DFT results

When ordered FeGe0.25Si0.75 (R3) (+3% (0001) biaxial strain) is calculated with PET-OMat-S (machine-learned potential), the elastic strain energy is 24.11 meV/atom and the half-trace of the in-plane stress tensor (compression negative) is 10.62 GPa.
We ran PBE+D3(BJ) on Bi3SbTe6 (R3m) (-1% (0001) biaxial strain) and found that its elastic strain energy is 1.374 meV/atom and its half-trace of the in-plane stress tensor (compression negative) is -0.667 GPa.
We ran PET-OMat-S+D3(BJ) (machine-learned potential) on Ge3N4 (P31c) (+2% [0001] uniaxial strain, lateral dimensions fixed) and found that its elastic strain energy is 4.765 meV/atom and its axial stress under uniaxial loading (tensile positive) is 6.085 GPa.
When TiCrAlC (P-3m1) (-1% biaxial strain in the (0001) plane) is calculated with PET-MAD-S 1.6 (machine-learned potential), the elastic strain energy is 1.917 meV/atom and the half-trace of the in-plane stress tensor (compression negative) is -2.579 GPa.
We ran EAM (force field) on CoFeNi2 (P4mm) (ε_[001] = +1%, uniaxial) and found that its elastic strain energy is 0.213 meV/atom and its axial stress under uniaxial loading (tensile positive) is 0.743 GPa.
When ordered In0.75Ga0.25Se (P3m1) ((10-10) biaxial strain, ε∥ = +2%, ε⊥ = 0) is calculated with MACE-MPA-0+D3(BJ) (machine-learned potential), the elastic strain energy is 4.215 meV/atom and the half-trace of the in-plane stress tensor (compression negative) is 1.097 GPa.
We ran AM05 on KCdSb (P4/nmm) (ε_[110] = -1.5%, uniaxial) and found that its elastic strain energy is 0.859 meV/atom and its axial stress under uniaxial loading (tensile positive) is -0.537 GPa.
When cubic SrTiO3 (+1.5% [001] uniaxial strain, lateral dimensions fixed) is calculated with PBEsol+U, the elastic strain energy is 2.572 meV/atom and the axial stress under uniaxial loading (tensile positive) is 4.903 GPa.
When ordered Ge0.5Si0.5C (R3m) (-1% (11-20) biaxial strain) is calculated with optB88-vdW, the elastic strain energy is 3.530 meV/atom and the half-trace of the in-plane stress tensor (compression negative) is -5.029 GPa.
When Ni6MoSi6 (P6/mmm) (+2.4% (0001) biaxial strain) is calculated with optB86b-vdW, the elastic strain energy is 14.76 meV/atom and the half-trace of the in-plane stress tensor (compression negative) is 8.065 GPa.
When Ga3P2Sb (I-4m2) (-4.5% (110) biaxial strain) is calculated with PET-MAD-S 1.6+D3(BJ) (machine-learned potential), the elastic strain energy is 35.45 meV/atom and the half-trace of the in-plane stress tensor (compression negative) is -5.968 GPa.
We ran r2SCAN+D3(BJ) on Hf3SSe5 (R3) ((0001) biaxial strain, ε∥ = +1%, ε⊥ = 0) and found that its elastic strain energy is 2.217 meV/atom and its half-trace of the in-plane stress tensor (compression negative) is 1.508 GPa.